Simulation summary

amorphous Ga-Zn-O with Ga:Zn = 2:1, Zn atom (bonded to 4 O; 3.72 Å from the defect) at an O vacancy with one H 3.0 Å away (charge -1; as H on metal; the missing O was bonded to 2 Ga and 2 Zn; the metals nearest to the vacant site are Ga at 1.1 Å, Ga at 1.7 Å, Zn at 2.5 Å, Ga at 3.2 Å and Zn at 3.4 Å)
functional: r2SCAN meta-GGA
remark: not checked against measurements; a learned potential made the glass; metals trap two of the electrons; includes a lasting rearrangement of the glass; without the cell's charged background, about 0.2 eV higher per unit of positive charge; with the core hole its sign may differ
initial-state Zn 1s binding-energy shift (relative to its element's mean in the defect-free film): 0.22 eV
initial-state Zn 1s binding-energy shift (relative to the same atom without the defect): 0.15 eV

amorphous In-Zn oxide (In:Zn = 1:3), Zn atom (bonded to 4 O; 3.10 Å from the defect) at interstitial H (charge -1; as H on metal; nearest metals Zn at 1.6 Å, In at 1.9 Å, Zn at 2.4 Å, Zn at 3.1 Å and Zn at 3.4 Å)
functional: r2SCAN meta-GGA
remark: not checked against measurements; a learned potential made the glass; usually not the lowest form at this charge; without the cell's charged background, about 0.2 eV higher per unit of positive charge; with the core hole its sign may differ
initial-state Zn 1s binding-energy shift (relative to its element's mean in the defect-free film): -0.16 eV
initial-state Zn 1s binding-energy shift (relative to the same atom without the defect): 0.04 eV

amorphous In-Zn-O with In:Zn = 1:5, Zn atom (bonded to 4 O; 3.95 Å from the defect) at an O vacancy holding one H (charge +1; as H on metal; the missing O was bonded to 1 In and 3 Zn; nearest metals In at 2.0 Å, Zn at 2.1 Å, Zn at 2.3 Å, Zn at 3.1 Å and Zn at 3.2 Å)
functional: r2SCAN meta-GGA
remark: not checked against measurements; a learned potential made the glass; without the cell's charged background, about 0.2 eV higher per unit of positive charge; with the core hole its sign may differ
initial-state Zn 1s binding-energy shift (relative to its element's mean in the defect-free film): -0.10 eV
initial-state Zn 1s binding-energy shift (relative to the same atom without the defect): 0.01 eV

amorphous Ga-Zn oxide (Ga:Zn = 1:1), Zn atom (bonded to 4 O; 3.66 Å from the defect) at an O vacancy holding one H (charge +1; as H on metal; the missing O was bonded to 1 Ga and 3 Zn; nearest metals Ga at 1.9 Å, Zn at 2.1 Å, Zn at 2.7 Å, Ga at 2.8 Å and Zn at 3.1 Å)
functional: r2SCAN meta-GGA
remark: not checked against measurements; a learned potential made the glass; without the cell's charged background, about 0.2 eV higher per unit of positive charge; with the core hole its sign may differ
initial-state Zn 1s binding-energy shift (relative to its element's mean in the defect-free film): -0.16 eV
initial-state Zn 1s binding-energy shift (relative to the same atom without the defect): -0.11 eV

amorphous In-Zn-O with In:Zn = 2:1, Zn atom (neighbours O at 1.87, 1.98, 2.08 and 2.11 Å; nearest metal Zn at 2.71 Å), pristine structure from quench run 6
functional: r2SCAN meta-GGA
remark: not checked against measurements; a learned potential made the glass
initial-state Zn 1s binding-energy shift (relative to its element's mean in the defect-free film): 0.25 eV

a-InGaZnO (In:Ga:Zn = 5:1:6), Zn atom (bonded to 5 O; to 4 O without the defect; 3.78 Å from the defect) at interstitial H (charge -1; as H on metal; nearest metals Zn at 1.6 Å, In at 2.6 Å, Zn at 2.7 Å, Ga at 3.1 Å and Zn at 3.1 Å)
functional: r2SCAN meta-GGA
remark: not checked against measurements; a learned potential made the glass; usually not the lowest form at this charge; includes a lasting rearrangement of the glass; without the cell's charged background, about 0.2 eV higher per unit of positive charge; with the core hole its sign may differ
initial-state Zn 1s binding-energy shift (relative to its element's mean in the defect-free film): -0.03 eV
initial-state Zn 1s binding-energy shift (relative to the same atom without the defect): -0.30 eV

amorphous Ga-Zn-O with Ga:Zn = 5:1, Zn atom (bonded to 4 O; 3.30 Å from the defect) at an O vacancy (charge +2; the missing O was bonded to 2 Ga and 1 Zn; nearest metals Zn at 2.2 Å, Ga at 2.4 Å, Ga at 2.9 Å, Zn at 3.3 Å and Ga at 3.3 Å)
functional: r2SCAN meta-GGA
remark: not checked against measurements; a learned potential made the glass; includes a lasting rearrangement of the glass; without the cell's charged background, about 0.2 eV higher per unit of positive charge; with the core hole its sign may differ
initial-state Zn 1s binding-energy shift (relative to its element's mean in the defect-free film): -0.02 eV
initial-state Zn 1s binding-energy shift (relative to the same atom without the defect): -0.46 eV

amorphous In-Zn-O with In:Zn = 1:2, Zn atom (neighbours O at 1.88, 1.91, 2.02 and 2.41 Å; nearest metal Zn at 2.77 Å; 2.28 Å from the defect) at an O vacancy (charge +2; the missing O was bonded to 2 In and 2 Zn; nearest metals Zn at 2.3 Å, Zn at 2.3 Å, In at 2.7 Å, In at 3.0 Å and Zn at 3.0 Å)
functional: r2SCAN meta-GGA
remark: not checked against measurements; a learned potential made the glass; without the cell's charged background, about 0.2 eV higher per unit of positive charge; with the core hole its sign may differ
initial-state Zn 1s binding-energy shift (relative to its element's mean in the defect-free film): 0.65 eV
initial-state Zn 1s binding-energy shift (relative to the same atom without the defect): 0.64 eV

amorphous Ga-Zn-O with Ga:Zn = 1:2, Zn atom (bonded to 4 O; 2.84 Å from the defect) at an O vacancy (charge +2; the missing O was bonded to 4 Zn; nearest metals Zn at 2.4 Å, Zn at 2.5 Å, Zn at 2.7 Å, Zn at 2.8 Å and Zn at 3.2 Å)
functional: r2SCAN meta-GGA
remark: not checked against measurements; a learned potential made the glass; without the cell's charged background, about 0.2 eV higher per unit of positive charge; with the core hole its sign may differ
initial-state Zn 1s binding-energy shift (relative to its element's mean in the defect-free film): 0.12 eV
initial-state Zn 1s binding-energy shift (relative to the same atom without the defect): 0.34 eV

amorphous In-Ga-Zn oxide (In:Ga:Zn = 1:3:6), Zn atom (bonded to 4 O; 3.93 Å from the defect) at interstitial H (charge -1; as H on metal; nearest metals Zn at 1.6 Å, Zn at 1.7 Å, Zn at 2.8 Å, Zn at 2.8 Å and Ga at 2.9 Å)
functional: r2SCAN meta-GGA
remark: not checked against measurements; a learned potential made the glass; usually not the lowest form at this charge; includes a lasting rearrangement of the glass; without the cell's charged background, about 0.2 eV higher per unit of positive charge; with the core hole its sign may differ
initial-state Zn 1s binding-energy shift (relative to its element's mean in the defect-free film): -0.16 eV
initial-state Zn 1s binding-energy shift (relative to the same atom without the defect): -0.17 eV

amorphous InGaZnO$_4$ (a-InGaZnO$_4$), Zn atom (bonded to 4 O; 2.82 Å from the defect) at interstitial H (charge +1; as a hydroxyl; nearest metals Zn at 2.6 Å, In at 2.6 Å, Ga at 2.6 Å, In at 2.7 Å and Zn at 2.8 Å)
functional: r2SCAN meta-GGA
remark: not checked against measurements; a learned potential made the glass; includes a lasting rearrangement of the glass; without the cell's charged background, about 0.2 eV higher per unit of positive charge; with the core hole its sign may differ
initial-state Zn 1s binding-energy shift (relative to its element's mean in the defect-free film): -0.24 eV
initial-state Zn 1s binding-energy shift (relative to the same atom without the defect): -0.19 eV

a-InGaZnO (In:Ga:Zn = 1:2:1), Zn atom (bonded to 3 O and 1 H; to 4 O without the defect; 2.21 Å from the defect) at interstitial H (charge -1; as H on metal; nearest metals Ga at 1.6 Å, Zn at 2.2 Å, Zn at 2.6 Å, Ga at 3.1 Å and Ga at 3.2 Å)
functional: r2SCAN meta-GGA
remark: not checked against measurements; a learned potential made the glass; usually not the lowest form at this charge; includes a lasting rearrangement of the glass; without the cell's charged background, about 0.2 eV higher per unit of positive charge; with the core hole its sign may differ
initial-state Zn 1s binding-energy shift (relative to its element's mean in the defect-free film): 0.00 eV
initial-state Zn 1s binding-energy shift (relative to the same atom without the defect): 0.04 eV

a-InGaZnO (In:Ga:Zn = 2:3:1), Zn atom (with a share of the trapped electrons; neighbours O at 1.97, 2.00 and 2.10 Å; nearest metal In at 2.54 Å; 1.42 Å from the defect) at an O vacancy (charge 0; the missing O was bonded to 2 In, 1 Ga and 1 Zn; nearest metals Zn at 1.4 Å, In at 1.8 Å, In at 2.3 Å, Ga at 2.7 Å and Ga at 3.8 Å)
functional: r2SCAN meta-GGA
remark: not checked against measurements; a learned potential made the glass; with the core hole its sign may differ
initial-state Zn 1s binding-energy shift (relative to its element's mean in the defect-free film): 0.98 eV
initial-state Zn 1s binding-energy shift (relative to the same atom without the defect): 0.47 eV

a-InGaZnO (In:Ga:Zn = 3:1:2), Zn atom (bonded to 5 O; to 6 O without the defect; 3.68 Å from the defect) at an O vacancy holding two H (charge +2; as one H on metal and a hydroxyl; the missing O was bonded to 1 In and 2 Zn; nearest metals Zn at 1.9 Å, Zn at 2.0 Å, In at 2.1 Å, In at 3.3 Å and Ga at 3.4 Å)
functional: r2SCAN meta-GGA
remark: not checked against measurements; a learned potential made the glass; without the cell's charged background, about 0.2 eV higher per unit of positive charge; with the core hole its sign may differ
initial-state Zn 1s binding-energy shift (relative to its element's mean in the defect-free film): -0.26 eV
initial-state Zn 1s binding-energy shift (relative to the same atom without the defect): 0.07 eV

amorphous In-Ga-Zn oxide (In:Ga:Zn = 1:1:2), Zn atom (bonded to 4 O; 2.81 Å from the defect) at interstitial H (charge -1; as a hydroxyl; nearest metals Zn at 2.4 Å, Zn at 2.4 Å, Zn at 2.5 Å, Zn at 2.8 Å and In at 2.9 Å)
functional: r2SCAN meta-GGA
remark: not checked against measurements; a learned potential made the glass; it may ionize in a larger cell; metals trap two of the electrons, and in HSE06 such forms are almost never as stable as charge +1; includes a lasting rearrangement of the glass; without the cell's charged background, about 0.2 eV higher per unit of positive charge; with the core hole its sign may differ
initial-state Zn 1s binding-energy shift (relative to its element's mean in the defect-free film): -0.09 eV
initial-state Zn 1s binding-energy shift (relative to the same atom without the defect): 0.03 eV

a-InGaZnO (In:Ga:Zn = 3:2:1), Zn atom (bonded to 5 O; 3.83 Å from the defect) at an O vacancy (charge +2; the missing O was bonded to 1 In, 2 Ga and 1 Zn; nearest metals Zn at 2.4 Å, Ga at 2.5 Å, In at 2.8 Å, Ga at 2.9 Å and Ga at 3.5 Å)
functional: r2SCAN meta-GGA
remark: not checked against measurements; a learned potential made the glass; without the cell's charged background, about 0.2 eV higher per unit of positive charge; with the core hole its sign may differ
initial-state Zn 1s binding-energy shift (relative to its element's mean in the defect-free film): -0.06 eV
initial-state Zn 1s binding-energy shift (relative to the same atom without the defect): -0.04 eV

amorphous In-Zn-O with In:Zn = 1:1, Zn atom (bonded to 4 O; 2.34 Å from the defect) at interstitial H (charge -1; as a hydroxyl; nearest metals Zn at 2.3 Å, Zn at 2.5 Å, In at 2.8 Å, Zn at 3.3 Å and In at 3.3 Å)
functional: r2SCAN meta-GGA
remark: not checked against measurements; a learned potential made the glass; it may ionize in a larger cell; metals trap two of the electrons, and in HSE06 such forms are almost never as stable as charge +1; without the cell's charged background, about 0.2 eV higher per unit of positive charge; with the core hole its sign may differ
initial-state Zn 1s binding-energy shift (relative to its element's mean in the defect-free film): -0.04 eV
initial-state Zn 1s binding-energy shift (relative to the same atom without the defect): -0.23 eV

amorphous Ga-Zn-O with Ga:Zn = 1:5, Zn atom (bonded to 4 O; 3.86 Å from the defect) at an O vacancy (charge +2; the missing O was bonded to 4 Zn; nearest metals Zn at 2.3 Å, Zn at 2.4 Å, Zn at 2.6 Å, Zn at 3.3 Å and Zn at 3.4 Å)
functional: r2SCAN meta-GGA
remark: not checked against measurements; a learned potential made the glass; without the cell's charged background, about 0.2 eV higher per unit of positive charge; with the core hole its sign may differ
initial-state Zn 1s binding-energy shift (relative to its element's mean in the defect-free film): -0.59 eV
initial-state Zn 1s binding-energy shift (relative to the same atom without the defect): 0.02 eV

a-InGaZnO (In:Ga:Zn = 5:1:3), Zn atom (bonded to 4 O; 3.87 Å from the defect) at an O vacancy (charge +2; the missing O was bonded to 1 In, 1 Ga and 1 Zn; nearest metals Ga at 1.8 Å, Zn at 2.1 Å, In at 2.4 Å, Zn at 3.3 Å and In at 3.4 Å)
functional: r2SCAN meta-GGA
remark: not checked against measurements; a learned potential made the glass; without the cell's charged background, about 0.2 eV higher per unit of positive charge; with the core hole its sign may differ
initial-state Zn 1s binding-energy shift (relative to its element's mean in the defect-free film): 0.20 eV
initial-state Zn 1s binding-energy shift (relative to the same atom without the defect): 0.09 eV

a-InGaZnO (In:Ga:Zn = 2:1:3), Zn atom (bonded to 3 O; to 4 O without the defect; 2.60 Å from the defect) at interstitial H (charge +1; as a hydroxyl; nearest metals In at 2.5 Å, Zn at 2.6 Å, In at 2.6 Å, Zn at 2.7 Å and Zn at 2.8 Å)
functional: r2SCAN meta-GGA
remark: not checked against measurements; a learned potential made the glass; without the cell's charged background, about 0.2 eV higher per unit of positive charge; with the core hole its sign may differ
initial-state Zn 1s binding-energy shift (relative to its element's mean in the defect-free film): 0.73 eV
initial-state Zn 1s binding-energy shift (relative to the same atom without the defect): 0.26 eV

amorphous In-Zn-O with In:Zn = 5:1, Zn atom (bonded to 4 O; 3.81 Å from the defect) at an O vacancy (charge +2; the missing O was bonded to 4 In; nearest metals In at 2.4 Å, In at 2.4 Å, In at 2.5 Å, In at 2.6 Å and Zn at 3.7 Å)
functional: r2SCAN meta-GGA
remark: not checked against measurements; a learned potential made the glass; without the cell's charged background, about 0.2 eV higher per unit of positive charge; with the core hole its sign may differ
initial-state Zn 1s binding-energy shift (relative to its element's mean in the defect-free film): -0.02 eV
initial-state Zn 1s binding-energy shift (relative to the same atom without the defect): 0.07 eV

a-InGaZnO (In:Ga:Zn = 1:1:4), Zn atom (bonded to 4 O; 3.20 Å from the defect) at an O vacancy with one H 3.0 Å away (charge -1; as H on metal; the missing O was bonded to 1 In and 2 Zn; the metals nearest to the vacant site are In at 1.5 Å, Zn at 1.7 Å, Zn at 2.6 Å, Ga at 3.1 Å and Zn at 3.1 Å)
functional: r2SCAN meta-GGA
remark: not checked against measurements; a learned potential made the glass; metals trap two of the electrons, and in HSE06 such forms are almost never as stable as charge +1; without the cell's charged background, about 0.2 eV higher per unit of positive charge; with the core hole its sign may differ
initial-state Zn 1s binding-energy shift (relative to its element's mean in the defect-free film): 0.62 eV
initial-state Zn 1s binding-energy shift (relative to the same atom without the defect): -0.05 eV

a-InGaZnO (In:Ga:Zn = 2:1:1), Zn atom (bonded to 4 O; 3.88 Å from the defect) at an O vacancy holding one H (charge -1; as H on metal; the missing O was bonded to 1 In, 2 Ga and 1 Zn; nearest metals Ga at 1.6 Å, Ga at 1.6 Å, Zn at 2.1 Å, In at 2.1 Å and In at 3.7 Å)
functional: r2SCAN meta-GGA
remark: not checked against measurements; a learned potential made the glass; it may ionize in a larger cell; metals trap two of the electrons, and in HSE06 such forms are almost never as stable as charge +1; without the cell's charged background, about 0.2 eV higher per unit of positive charge; with the core hole its sign may differ
initial-state Zn 1s binding-energy shift (relative to its element's mean in the defect-free film): 0.07 eV
initial-state Zn 1s binding-energy shift (relative to the same atom without the defect): -0.25 eV

a-InGaZnO (In:Ga:Zn = 3:1:1), Zn atom (bonded to 4 O; 2.25 Å from the defect) at interstitial H (charge +1; as a hydroxyl; nearest metals Zn at 2.2 Å, In at 2.4 Å, In at 2.6 Å, Ga at 2.6 Å and In at 2.9 Å)
functional: r2SCAN meta-GGA
remark: not checked against measurements; a learned potential made the glass; without the cell's charged background, about 0.2 eV higher per unit of positive charge; with the core hole its sign may differ
initial-state Zn 1s binding-energy shift (relative to its element's mean in the defect-free film): -0.13 eV
initial-state Zn 1s binding-energy shift (relative to the same atom without the defect): 0.35 eV

a-InGaZnO (In:Ga:Zn = 2:1:2), Zn atom (bonded to 5 O; to 4 O without the defect; 2.69 Å from the defect) at interstitial H (charge -1; as a hydroxyl; nearest metals In at 2.7 Å, Zn at 2.7 Å, Zn at 2.7 Å, Ga at 2.9 Å and Zn at 3.0 Å)
functional: r2SCAN meta-GGA
remark: not checked against measurements; a learned potential made the glass; metals trap two of the electrons, and in HSE06 such forms are almost never as stable as charge +1; includes a lasting rearrangement of the glass; without the cell's charged background, about 0.2 eV higher per unit of positive charge; with the core hole its sign may differ
initial-state Zn 1s binding-energy shift (relative to its element's mean in the defect-free film): -0.42 eV
initial-state Zn 1s binding-energy shift (relative to the same atom without the defect): -0.34 eV

a-InGaZnO (In:Ga:Zn = 1:3:2), Zn atom (bonded to 5 O; 2.56 Å from the defect) at interstitial H (charge -1; as a hydroxyl; nearest metals Ga at 2.5 Å, Zn at 2.5 Å, Zn at 2.6 Å, Ga at 2.7 Å and In at 2.9 Å)
functional: r2SCAN meta-GGA
remark: not checked against measurements; a learned potential made the glass; metals trap two of the electrons, and in HSE06 such forms are almost never as stable as charge +1; includes a lasting rearrangement of the glass; without the cell's charged background, about 0.2 eV higher per unit of positive charge; with the core hole its sign may differ
initial-state Zn 1s binding-energy shift (relative to its element's mean in the defect-free film): -0.20 eV
initial-state Zn 1s binding-energy shift (relative to the same atom without the defect): 0.12 eV

amorphous In-Ga-Zn oxide (In:Ga:Zn = 1:4:1), Zn atom (bonded to 4 O; 2.25 Å from the defect) at an O vacancy holding two H (charge 0; as two H on metals; the missing O was bonded to 1 In, 1 Ga and 1 Zn; nearest metals Zn at 2.1 Å, Ga at 2.2 Å, In at 2.6 Å, Ga at 2.8 Å and Zn at 3.1 Å)
functional: r2SCAN meta-GGA
remark: not checked against measurements; a learned potential made the glass; with the core hole its sign may differ
initial-state Zn 1s binding-energy shift (relative to its element's mean in the defect-free film): -0.17 eV
initial-state Zn 1s binding-energy shift (relative to the same atom without the defect): -0.22 eV